crystal & space group & case & theory & result \\
\hline
VTi$_{4}$N$_{4}$ & I4/m & Mn replacing vanadium, 1 in every 4 substituted & r²SCAN & near-Fermi-level density of states (DOS, window half-width ≈ 0.4 eV) 0.395 states/eV per atom; spin polarisation near the Fermi level -8.60 %; total magnetization of the cell 3.298 Bohr magnetons; maximum site-projected spin moment 2.453 Bohr magnetons \\
AuTa$_{4}$SiC$_{2}$ & P$\bar{6}$m2 & Cu replacing Au, 1 in every 4 substituted & OFR2 & near-Fermi-level density of states (DOS, window half-width ≈ 0.4 eV) 0.431 states/eV per atom \\